{"formula": "bare Si(100), with buckled dimers (p(2×2))", "case": "O atom (bonded to C, and to Si of the surface; O-C 1.20 Å, O-surface Si 1.95 Å) of intact adsorbed Cr(CO)6, coverage 0.85 per nm²", "xc": "r²SCAN on r²SCAN+rVV10 geometries", "initial-state Bader charge of O (no core hole) [e]": -1.35}
{"formula": "4H-SiC", "case": "Va_Si–Mg_Si complex, 4H polytype, charge +1, spin 3/2, on the quasi-cubic site of Si and the quasi-cubic site of Si, about C1 symmetry, nucleus: Si with 4 C at 1.86 to 1.88 Å, 1.86 Å from the atom with the most spin", "xc": "PBEsol on HSE06 geometries", "remark": "a state with opposed spins is lower; the ground state is unsure; the isotropic part lacks core polarization", "²⁹Si a_iso [MHz]": 7.56, "²⁹Si anisotropic hyperfine parameter b (with A∥ = a + 2b) [MHz]": 0.37}
{"formula": "fluorinated (-111) facet of m-HfO2 (θ_F = 18.3 nm⁻²)", "case": "surface F atom (bonded to Hf; level with the surface's top heavy atom; one of 3 alike)", "xc": "r²SCAN on r²SCAN+rVV10 geometries", "remark": "the surface is metastable, as it has a lower form", "initial-state Bader charge of F (no core hole) [e]": -0.65, "Bader atomic charge q(F) in the core-hole final state, hole charge counted [e]": 0.06}
{"formula": "Zr3Cu4Si2 (zirconium copper silicide)", "sg": "P-62m", "case": "r²SCAN geometry", "xc": "LAK", "ρ₀λ product along a (constant mean free path approximation) [×10⁻¹⁶ Ω m²]": 31.6, "ρ₀λ product along c (constant mean free path approximation) [×10⁻¹⁶ Ω m²]": 28.1, "ratio λ/⟨σ⟩ of mean free path to direction-averaged conductivity (constant λ) [×10⁻¹⁶ Ω m²]": 30.4}
{"formula": "amorphous SiO2 surface with an OH density of 4.1 nm⁻²", "case": "reaction O-[C3H9Si]* + MoCl5 → O-MoCl4* + [C3H9Si]Cl at a full inhibitor layer of (dimethylamino)trimethylsilane (bound by SiMe3(NMe2) + H* → SiC3H9* + C2H7N; 2.8 per nm²), less one molecule per cell,, 1.45 nm² supercell", "xc": "optB88-vdW//r²SCAN+rVV10", "remark": "not checked against measurements; one patch of a glass that a learned potential made; the slab has a lower form", "reaction energy from the separated reactants to the adsorbed products [eV]": -0.42, "reaction energy including product desorption, relative to the separated reactants [eV]": 0.08}
{"formula": "amorphous-phase InGaZnO4", "case": "O atom (bonded to 2 In and 2 Ga; 3.08 Å from the defect) at interstitial H (charge +1; as a hydroxyl; nearest metals Zn at 2.2 Å, In at 2.6 Å, Ga at 2.7 Å, In at 2.8 Å and Ga at 2.9 Å)", "xc": "LAK on r²SCAN geometries", "remark": "such values missed their lab check; a learned potential made the glass", "C_Q(¹⁷O) [MHz]": -2.54}
{"formula": "C_O + F near the interface of amorphous HfO2 on amorphous In2O3", "case": "a-In2O3 side of interface 1, d = 6.4 Å", "xc": "hybrid DFT (HSE06)", "remark": "one site in one model", "total spin magnetization in charge state +3 [μ_B]": 0.00}
{"formula": "SiO2 on Si(110)", "case": "Si atom (bonded to 2 O at 1.64 to 1.67 Å and 2 Si at 2.33 to 2.38 Å; 2.4 Å from the defect's centre; 0.8 Å into the Si from the interface) at a Si vacancy (charge -1; spin moment 1 μB; 1.0 Å into the Si from the interface) in a stack", "xc": "r²SCAN ΔSCF on HSE06 geometries", "remark": "atoms' shifts narrowly missed their lab check; one small model of the interface; the mean of any spin-split line; the frozen core made Si's shifts 12% too large in test molecules", "Si 2p binding energy shift with respect to the same atom without the defect [eV]": 0.73}